Q: What does rev-vdW-DF2 give for CH<sub>3</sub>NC(CH<sub>2</sub>)N on Al-terminated NiAl(100)?
A: The shortest bond from adsorbate C to surface Al is 2.11 Å, the shortest bond from adsorbate N to surface Al is 1.92 Å, the C-C bond length within the adsorbate is 1.46 Å and the longest C-N bond length within the adsorbate is 1.47 Å.